RPBE gives the Cr_Ni defect in Ni (space group No. 225) a local moment on the solute of -2.2 μB and a change in the total moment from the defect of -5.4 μB.

RPBE predicts that a Mn_Co-V_Co pair in hcp Co (space group No. 194) (in the lowest form on its migration path) has a local moment on the solute of -3.1 μB and a change in the total moment from the defect of -7.4 μB.